First-principles data

r²SCAN with spin-orbit coupling in second variation predicts that gamma-LiFeO2 in I41/amd has a magnetic anisotropy energy density K calculated with the r²SCAN functional of 0.88 MJ/m³, an E$_{MCA}$ per magnetic atom from r2SCAN of 0.197 meV and a μ$_{orb}$ of the most magnetic atom (r2SCAN) of 0.015 Bohr magnetons.
r²SCAN with spin-orbit coupling in second variation predicts that Rb$_{2}$TcI$_{6}$ in Fm-3m has a magnetic anisotropy energy density K calculated with the r²SCAN functional of -0.10 MJ/m³, an E$_{MCA}$ per magnetic atom from r2SCAN of -0.221 meV and a μ$_{orb}$ of the most magnetic atom (r2SCAN) of 0.065 Bohr magnetons.
r²SCAN with spin-orbit coupling in second variation predicts that MnTcCl6 in P312 has a magnetic anisotropy energy density K calculated with the r²SCAN functional of 0.06 MJ/m³, an E$_{MCA}$ per magnetic atom from r2SCAN of 0.037 meV and a μ$_{orb}$ of the most magnetic atom (r2SCAN) of 0.001 Bohr magnetons.
r²SCAN with spin-orbit coupling in second variation gives MnReCl$_{6}$ in P312 a magnetic anisotropy energy density K calculated with the r²SCAN functional of 0.36 MJ/m³, an E$_{MCA}$ per magnetic atom from r2SCAN of 0.238 meV and a μ$_{orb}$ of the most magnetic atom (r2SCAN) of -0.001 Bohr magnetons.